DFT results

DFT (r2SCAN) predicts that the recoil ejection of H from the surface of initially clean Ru(0001) with 1.3 H atoms added per nm² (kick along the outward normal to the H atom, which has 3 H-Ru bonds to the surface and is outermost, 0.76 nm² cell at 0 K) has a mean length of its H-Ru bonds to the surface (before the kick) of 1.91 Å, a q(H) of the kicked atom (Bader partitioning, before recoil) of -0.26 e and a mean partial charge from Bader analysis on the ruthenium attached to it before momentum transfer of 0.02 e.